First-principles data

SiH3(ads) on F-precovered Rh(111) with an F areal density of 11.9 × 10^14 cm⁻², slab area 1.01 × 10⁻¹⁴ cm² per cell
functional: rev-vdW-DF2
remark: an adsorbed state may be short-lived
nearest surface Rh distance from adsorbate Si: 2.50 Å
largest Si-H bond length inside the adsorbate: 1.49 Å